| formula | case | theory | remark | result |
|---|---|---|---|---|
| hydroxylated (-111) surface of monoclinic HfO2 with 2.3 terminal and 2.3 bridging OH groups per nm² | surface O atom (bonded to Hf, and to Hf of the adsorbate; 0.1 Å above the adsorbate-free surface's top heavy atom) beside reacted Hf(NEt2)4 (turned into C16H41HfN4 (with H from the slab, on O)), adsorbed at a surface density of 0.57 × 10¹⁴ per cm² | PBEsol ΔSCF on r2SCAN+rVV10 geometries | its lab check passed, but had no case like this; other products may be lower | O 1s BE (vs. E_vac of the adsorbate-free surface, one-point calibration to experiment) 534.13 eV; O 1s core-level shift with respect to the substrate line -1.22 eV |
| substitutional Ti_Al at the coincidence boundary between NiAl (110) and bcc Ta (110) | preferred site, one solute per 0.70 nm², interface cell of 2:3 surface cells, relative rotation 0°, strain applied to Ta 0.1% and 0.1% | DFT-r2SCAN | an idealized interface, with no sites tried inside the Ta | solute-to-nearest-Ni distance for the Ti solute 2.47 angstrom; solute-to-nearest-Al distance for the Ti solute 2.86 angstrom; Bader charge on the Ti solute atom 1.40 e; V_Vor(Ti solute) 11.9 Å3 |
| wurtzite AlN | Ca-Mg pair (Ca_Al–Mg_Al), charge +1, spin 3/2, about Cs symmetry, nucleus: Al with 4 N at 1.86 to 1.91 Å, 3.91 Å from the atom with the most spin, mean of 2 alike | DFT-HSE06 | a state with opposed spins is lower; the ground state is unsure | ²⁷Al quadrupolar coupling constant 6.72 MHz; EFG asymmetry parameter η 0.57; N↑ − N↓ in the atom's Voronoi cell -0.005 electrons; s-projected spin magnetization within the atom's PAW sphere -0.003 electrons; l = 1 component of the spin population in the atom's PAW sphere -0.006 electrons; d-projected spin magnetization within the atom's PAW sphere 0.003 electrons |
| aqueous conversion of [Cd(H3SiO4)(OH)(H2O)4] (distorted octahedral, singlet, ligand bound by 1 O, protonated at O ×3) to [Cd(H3SiO4)(OH)(H2O)3] (trigonal bipyramidal, singlet, ligand bound by 1 O, protonated at O ×3) | balanced by liquid water; ligand, in any protonation state: silicate | ωB97M-V/SMD//B3LYP-D4 with no outer waters | not checked against measurements | standard ΔG at 25 °C -5.6 kJ/mol |